Calculations on the F-O pair (both atoms off-center substitutionals on Ir sites) in Ir in #225 (108 sites, F–O distance 2.69 Å, site-to-site distance 3.85 Å, 2 host atoms adjacent to both, F 3-fold and O 3-fold coordinated by Ir) with PBEsol on rescaled r2SCAN geometries (remark: the same calculation in r2SCAN missed its lab check on indium's pairs in Cu and Ag; may include binding to the vacancies beside the guests; the interaction reaches far, so further shells and periodic images may matter) yield an E_b (positive if bound) of 0.139 eV.
With LAK on r2SCAN geometries, we obtain for an O atom (bonded to 4 In at 2.12 to 2.26 Å) in a-In-Zn-O (cation ratio In:Zn = 2:1) (sample 7, generated by quenching, no defect introduced) (remark: such values missed their lab check; a learned potential made the glass) a ¹⁷O C_Q of -0.72 MHz.
With r2SCAN, we obtain for interstitial O in the Si4O5N2/Si(001) interface region (2.7 Å from interface 1 on the a-Si4O5N2 side, q = 0: 1 N + 1 Si neighbours, q = -2: 2 Si neighbours) (remark: one site in one model; one charge is only metastable; not converged with the cell's size; the same calculation in HSE06 missed its lab check) an E_t − E_v (0/-1), Si of -0.09 eV.
With HSE06, we obtain for a Pb-for-Ga substitution in GaAl7N8 in #8 (alloy with an ordered atomic arrangement) (remark: a charge may not be stable; this method missed its lab check on levels) a ZPL energy for hole capture by the 0 charge state of 3.48 eV, a reorganization energy for hole capture by the q = 0 defect of 0.85 eV, a mean phonon energy E_ph for capture of a hole by the 0 charge state of 74 meV, a Huang–Rhys factor (lower bound) for hole capture in the 0 charge state of 11.5, a classical hole capture barrier (q = 0) of 2.01 eV and a PL peak position for radiative hole capture by the 0 charge state of 2.62 eV.
With rev-vdW-DF2, we obtain for SiHCl3 on the Si-terminated (111) facet of TiSi2 (C54 structure) after preadsorption of 8.8 CH3 per nm² (lateral cell area: 1.36 nm²) (remark: this method missed its lab check on clean surfaces; the surface itself rearranges; a pose with a barely broken bond is lower; an adsorbed state may be short-lived; may include a further rebuilding of the surface) an adsorption energy relative to that on the clean surface (positive = destabilized) of 0.00 eV.
With DD-PBE0 on HSE06 geometries, we obtain for a Zn-for-Al substitution adjacent to a C-for-Al substitution in alpha-Al2O3 in #167 (charge +2, spin 1, about C1 symmetry, nucleus: O with 2 Al at 1.86 to 1.90 Å and 1 Zn at 1.96 Å, with the most spin) an isotropic ¹⁷O hyperfine constant A_iso of -30.2 MHz, an anisotropic ¹⁷O hyperfine coupling constant b (A∥ = a + 2b) of -63.3 MHz, a ¹⁷O quadrupole coupling constant of -13.8 MHz and an atomic spin population (Voronoi partitioning) of 0.831 electrons.
Calculations on a 5-layer stack of H-MoTe2 in AbA BcB AbA BcB CaC stacking (registry given bottom first, anions in caps) with r2SCAN+rVV10 (remark: not checked against measurements) yield an energy of the valence band top at the Gamma point measured from the vacuum level above of -5.053 eV, a fraction of the VBM state localized on layer 1 from the bottom of 2 %, a fraction of the VBM state localized on layer 2 from the bottom of 14 %, a fraction of the VBM state localized on layer 3 from the bottom of 28 %, a fraction of the VBM state localized on layer 4 from the bottom of 40 % and a fraction of the VBM state localized on layer 5 from the bottom of 15 %.
Calculations on a Li-for-Al substitution adjacent to a Li-for-Al substitution in wurtzite AlN in #186 (lowest-energy configuration for each charge state) with r2SCAN (remark: the spin is unsure; not checked against measurements) yield a relaxation volume (charge state -1, electron reservoir at the VBM) of 8.8 Å3, a relaxation volume (charge state -1, electron reservoir at the CBM) of 2.0 Å3, a change in formation energy per unit tensile biaxial strain in the (001) plane for charge state -1 with the Fermi level at the valence band maximum of -241 meV/%, a lowest slope of formation energy vs. tensile strain among defect orientations, uniaxial stress along [100], charge -1, Fermi level at the valence band maximum of -147 meV/% and an upper limit over orientations of the formation energy vs. tensile strain slope, uniaxial stress along [100], charge -1, Fermi energy at the valence band edge of 30 meV/%.
Calculations on gaseous RuO2I2 (name: diiododioxoruthenium) with G0W0@ωB97X-D3(BJ)//ωB97X-D3(BJ) (remark: not checked against measurements) yield an E_B of occupied level 1 (numbered from the HOMO, degenerate levels grouped) of 9.6 eV, an E_B of occupied level 2 (numbered from the HOMO, degenerate levels grouped) of 9.7 eV, an E_B of occupied level 3 (numbered from the HOMO, degenerate levels grouped) of 10.1 eV, an E_B of occupied level 4 (numbered from the HOMO, degenerate levels grouped) of 10.6 eV, an E_B of occupied level 5 (numbered from the HOMO, degenerate levels grouped) of 12.0 eV and an E_B of occupied level 6 (numbered from the HOMO, degenerate levels grouped) of 12.2 eV.
With r2SCAN, we obtain for a Zn interstitial in HfC in #225 a q_Bader(Zn) of 0.41 e, a local magnetic moment on Zn of 0 μ_B, a relaxation volume ΔV_rel of 17.7 Å3, a shortest zinc-carbon distance of 2.03 angstrom and a shortest zinc-hafnium distance of 2.32 angstrom.
With r2SCAN, we obtain for a F-for-O substitution adjacent to an Al-for-Sc substitution in bixbyite Sc2O3 (lowest-energy configuration for each charge state) (remark: one charge would lose its carrier to a band; not checked against measurements) a (-/0) charge transition level above the VBM of 4.55 eV, a pressure derivative of the (0/-1) level position above the valence-band maximum of 16 meV/GPa and a pressure derivative of the (0/-1) level depth below the conduction-band minimum of -8 meV/GPa.
With rev-vdW-DF2, we obtain for SiH3CH3 adsorbed on Si-terminated CoSi2(111) precovered with 3.4 (EtCp) per nm² (1.49 nm² cell) (remark: this method missed its lab check on clean surfaces; the layer has a lower arrangement that the search missed) an adsorbate binding energy (negative = attractive) of -0.32 eV.